crystal & space group & case & method & result & lab value \\
\hline
Ga3PAsSb & P3m1 & - & PET-OMat-S (machine-learned potential) & frequency of the lowest Γ-point optical mode (negative values denote imaginary frequencies) 44.89 cm-1 & - \\
dimanganese trioxide & R-3 & - & DFT (PBEsol) & frequency of the lowest Γ-point optical mode (negative values denote imaginary frequencies) -74.18 cm-1 & - \\
Zn8S3O2SeTe2 & Pmm2 & - & SevenNet-l3i5 (machine-learned potential) & frequency of the lowest Γ-point optical mode (negative values denote imaginary frequencies) 22.00 cm-1 & - \\
Ba2UZnO6 & Fm-3m & +3% biaxial strain in the (001) plane & r2SCAN meta-GGA & frequency of the lowest Γ-point optical mode (negative values denote imaginary frequencies) -61.38 cm-1; relative permittivity εr (electronic contribution, averaged over directions) 4.452; polarization-averaged long-wavelength refractive index 2.110 & - \\
LiYbAg2P2 & P-3m1 & - & DFT (PBEsol) & frequency of the lowest Γ-point optical mode (negative values denote imaginary frequencies) 76.36 cm-1 & - \\
C6H2Br2N2O & P212121 & at 4 gigapascals & PET-OMat-S+D3(BJ) (machine-learned potential) & frequency of the lowest Γ-point optical mode (negative values denote imaginary frequencies) 22.56 cm-1 & - \\
Pt3Se2 & R32 & - & SevenNet-l3i5 (machine-learned potential) & frequency of the lowest Γ-point optical mode (negative values denote imaginary frequencies) 58.95 cm-1 & - \\
AgIn3As2Te2 & P-4m2 & - & DFT (PBEsol) & frequency of the lowest Γ-point optical mode (negative values denote imaginary frequencies) 28.28 cm-1 & - \\
molybdenum monophosphide & P63/mmc & (0001) in-plane biaxial strain of -2% & PET-OMat-S (machine-learned potential) & frequency of the lowest Γ-point optical mode (negative values denote imaginary frequencies) 163.6 cm-1 & - \\
HfNbCGe & P-3m1 & - & PET-OMAD-S (machine-learned potential) & frequency of the lowest Γ-point optical mode (negative values denote imaginary frequencies) 71.17 cm-1 & - \\
Ru6CoAl & Pm-3 & - & MACE-MPA-0 (machine-learned potential) & frequency of the lowest Γ-point optical mode (negative values denote imaginary frequencies) -87.84 cm-1 & - \\
Ti3SbTe6 & R-3 & - & PET-OMat-S (machine-learned potential) & frequency of the lowest Γ-point optical mode (negative values denote imaginary frequencies) 27.37 cm-1 & - \\
RaSnH6 & R-3 & - & PET-MAD-S 1.6+D3(BJ) (machine-learned potential) & frequency of the lowest Γ-point optical mode (negative values denote imaginary frequencies) 100.7 cm-1 & - \\
BaEr2PdO5 & Immm & - & PET-OMat-S (machine-learned potential) & frequency of the lowest Γ-point optical mode (negative values denote imaginary frequencies) -209.9 cm-1 & - \\
TiScBr6 & R-3 & - & DFT (PBEsol) & frequency of the lowest Γ-point optical mode (negative values denote imaginary frequencies) 61.60 cm-1 & - \\
KHfTe2 & R3m & - & HSE06 hybrid DFT & frequency of the lowest Γ-point optical mode (negative values denote imaginary frequencies) 88.76 cm-1 & - \\
Sc4TiTe3 & Pm-3m & - & DFT (PBEsol) & frequency of the lowest Γ-point optical mode (negative values denote imaginary frequencies) -129.7 cm-1 & - \\
Ag2ZnSiSSe3 & Cm & - & GAM & frequency of the lowest Γ-point optical mode (negative values denote imaginary frequencies) 42.17 cm-1 & - \\
C6H10O3 & P32 & at 2 gigapascals & rVV10 & frequency of the lowest Γ-point optical mode (negative values denote imaginary frequencies) 40.26 cm-1 & - \\
NiCuIn2 & P-6m2 & - & DFT (PBEsol) & frequency of the lowest Γ-point optical mode (negative values denote imaginary frequencies) 77.97 cm-1 & - \\
Cs2AgAuTe2 & P-6m2 & - & DFT (PBEsol) & frequency of the lowest Γ-point optical mode (negative values denote imaginary frequencies) 31.05 cm-1 & - \\
Ta2Nb2GeP7 & P1 & - & PET-OMat-S (machine-learned potential) & frequency of the lowest Γ-point optical mode (negative values denote imaginary frequencies) 110.6 cm-1 & - \\
Pt7AlGe2 & I4/mmm & - & PET-OMat-S (machine-learned potential) & frequency of the lowest Γ-point optical mode (negative values denote imaginary frequencies) 55.60 cm-1 & - \\
BeAsP & Pna21 & - & PET-OMAD-S (machine-learned potential) & frequency of the lowest Γ-point optical mode (negative values denote imaginary frequencies) 87.52 cm-1 & - \\
Sc3Ti3P2As3Sb & Cm & - & PET-MAD-S 1.6 (machine-learned potential) & frequency of the lowest Γ-point optical mode (negative values denote imaginary frequencies) 71.92 cm-1 & - \\
Ru6CoSi7 & P4/mmm & - & MACE-MPA-0 (machine-learned potential) & frequency of the lowest Γ-point optical mode (negative values denote imaginary frequencies) 48.27 cm-1 & - \\
Hf2Ti2BiSb & I4mm & - & PET-MAD-S 1.6 (machine-learned potential) & frequency of the lowest Γ-point optical mode (negative values denote imaginary frequencies) 57.91 cm-1 & - \\
ordered YGa0.5Al0.5 & P4/mmm & - & PET-OMat-S (machine-learned potential) & frequency of the lowest Γ-point optical mode (negative values denote imaginary frequencies) 109.1 cm-1 & - \\
In2Al3NP4 & R3m & - & PET-MAD-S 1.6 (machine-learned potential) & frequency of the lowest Γ-point optical mode (negative values denote imaginary frequencies) 40.79 cm-1 & - \\
PdAuCu2In8 & I4/mmm & - & HSE06 hybrid DFT & frequency of the lowest Γ-point optical mode (negative values denote imaginary frequencies) 65.37 cm-1 & - \\
SbN3 & R3 & - & DFT (PBEsol) & frequency of the lowest Γ-point optical mode (negative values denote imaginary frequencies) 207.1 cm-1; photon energy at which the absorption coefficient reaches 10 μm⁻¹ 1.693 eV; 589 nm reflectivity 44.65 %; real refractive index (589 nm) 3.731; 589 nm extinction coefficient 2.140; real refractive index (193 nm) 1.827 & - \\
dolomite CaMgC2O6 & R-3 & uniaxial [11-20] strain of +1.6% & DFT (PBEsol) & frequency of the lowest Γ-point optical mode (negative values denote imaginary frequencies) 146.8 cm-1; relative permittivity εr (electronic contribution, averaged over directions) 2.819; polarization-averaged long-wavelength refractive index 1.679 & unstrained CaMgC2O6 (dolomite, R-3): refractive index = 1.6 (average index) \\